First-principles data

free-standing HfO2 slab (parent phase: polar orthorhombic Pca21, orientation: (111), cation layers: 6), polar axis c, with 1 × (OH⁻ added on the positive face and H⁺ added on the negative face), doped with 1 Al for Hf and 1 interstitial H per 45 Å² cell, dopants in the outermost cation layer at the polarization's negative face by r2SCAN on r2SCAN+rVV10 geometries (remark: not checked against measurements; includes a lasting rearrangement of the host; sensitive to the arrangement of H) -> dopant-induced shift in the vacuum-level step ΔE_vac (P+ surface minus P− surface) -0.76 eV
free-standing ZrO2 slab (parent phase: polar orthorhombic Pca21, orientation: (001), cation layers: 6), polar axis c, 1×2 cell, with 2 × (OH⁻ added on the positive face and H⁺ added on the negative face), doped with 1 N for O and 1 F for O per 53 Å² cell, dopants in the outermost cation layer at the polarization's negative face by r2SCAN+rVV10 (remark: not checked against measurements; sensitive to the arrangement of H) -> dopant-induced shift in the vacuum-level step ΔE_vac (P+ surface minus P− surface) -0.75 eV